Simulation summary

Task: estimate the r2SCAN-D4//ωB97X-D3(BJ) result for the appearance of F⁺ from gaseous RhHF2 under electron impact (co-products: RhHF + 2 e⁻) (remark: not checked against measurements).
Answer: 0 K thermochemical threshold energy 21.83 eV

Q: What does ωB97M-V//r2SCAN+rVV10 give for (cyclopentadienyl)tris(dimethylamido)hafnium adsorbed on a full inhibitor layer of methanesulfonic acid (bound by MeSO3H + OH* → CH3SO3* + H2O; 4.2 per nm²), less one molecule per cell, on a-HfO2 with an OH site density of 6.7 sites/nm² (in-plane cell area 1.19 nm²) (remark: not checked against measurements; one patch of a glass that a learned potential made; the reference layer relaxed to a lower form)?
A: The molecular E_ads, negative for exothermic adsorption is -1.04 eV.